monoclinic PdN2O6 (P2_1/c), 2D form, 2 layers by r²SCAN+rVV10 (remark: doubtful) → distance between the outermost atomic planes 8.808 Å, mean interlayer distance 4.499 Å